Computed values

## HfZrSi2O8 (space group P-42m)
PBEsol results
formation enthalpy: -2.7 eV atom⁻¹

## Au-Ag compound Au5Ag (space group P-62m)
PET-OMat-S (machine-learned potential) results
G_Hill: 19.33 GPa
E_Hill: 55.19 GPa
c11: 151.6 GPa
c12: 120.8 GPa
c13: 107.9 GPa
c33: 165.8 GPa

## Sc-Ag compound Sc2Ag (space group I4/mmm)
PBEsol results
reflectance at 589 nm: 60.38 %
refractive index n (λ = 589 nm): 1.983
extinction coefficient κ (λ = 589 nm): 3.336
refractive index n (λ = 193 nm): 1.844
extinction coefficient κ (λ = 193 nm): 1.676

## calcium strontium niobium oxide Ca3SrNb2O9 (space group P-3m1)
r2SCAN results
formation enthalpy: -3.0 eV atom⁻¹

## Mg3Zn3S2Se4 (space group P3m1), at p = 2 GPa
r2SCAN results
electron band mass: 0.19 m_e

## HfTa2Fe3 (space group P4/mmm)
PET-OMat-S (machine-learned potential) results
bulk modulus: 189 GPa

## Ti3HfCN3 (space group P4/mmm), under uniaxial strain of +3% in the [110] direction
HSE06 results
average DOS within approximately ±0.2 eV of the Fermi level: 0.293 states/eV per atom
E_strained − E_unstrained: 13.97 meV per atom
σ (uniaxial, tension positive): 14.50 GPa

## Sr2TaNO3 (space group Immm)
r2SCAN results
calculated band gap: 1.1 eV

## Ga2TeS (space group R3m)
HSE06+D3 results
electron band mass: 0.20 m_e

## Ru-Rh-Al compound RuRh2Al3 (space group P-3m1), fixed RuNi2Al3 cell
PBEsol results
average DOS within approximately ±0.2 eV of the Fermi level: 0.178 states/eV per atom

## Pd-Pt-Ni compound PdPt4Ni3 (space group I4/mmm), (110) in-plane biaxial strain of +0.5%
HSE06 results
average DOS within approximately ±0.2 eV of the Fermi level: 0.419 states/eV per atom
near-EF spin polarization: -36.80 %
largest local spin magnetic moment μ_spin: 1.397 μ_B

## Sr2PtLi (space group R3m)
HSE06 results
cell volume per atom: 33 Å3/atom